gas-phase dissociative electron attachment e⁻ + Sc(NH2)(OEt)2 → Sc(NH2)(OEt) + OEt⁻ by ωB97M-V//ωB97X-D3(BJ) (remark: not checked against measurements) -> thermodynamic threshold (T = 0 K) 3.42 eV
gas-phase dissociative ionization e⁻ + SiH2(SMe) → SiH2 + SMe⁺ (rearranged) + 2 e⁻ by CCSD(T)//ωB97X-D3(BJ) (remark: not checked against measurements) -> thermodynamic threshold (T = 0 K) 10.56 eV